DFT results

Formula & Symmetry & Case & Method & Remark & Result \\
\hline
HCN(ads) → CN(ads) + H(ads) on Al$_3$Sc(111) with mixed Al/Sc termination & - & - & harmonic transition-state theory on r2SCAN+rVV10//rev-vdW-DF2 & the same calculation in rev-vdW-DF2 missed its lab check on barriers & log10 of the forward rate constant in s⁻¹ at 200 °C 1.6; log10 of the forward rate constant in s⁻¹ at 300 °C 3.7; log10 of the forward rate constant in s⁻¹ at 400 °C 5.1; log10 γ at 300 °C, γ = reaction probability per gas-surface collision 0.0 \\
cubic Y2O3 & Ia-3 & interstitial Cu & hybrid DFT (HSE06) & the guest may have taken a host atom's site & minimum Cu–O interatomic distance in charge state -1 2.01 Å \\